formula & space group & system & method & result \\
\hline
Y2MgCd & Fm-3m & no spin & r2SCAN & formation energy -0.25 eV/atom \\
K$_{2}$AgAs & Cmcm & - & DD-RSH-CAM with spin-orbit coupling & calculated excess of the least direct gap over the band gap by DD-RSH-CAM 0.16 eV \\
K$_{2}$Cu$_{2}$GeS$_{4}$ & P1 & - & HSE06 & magnetic moment 0.00 μB/atom \\
U5IrSb3 & P63/mcm & - & PBE & formation energy -0.25 eV/atom \\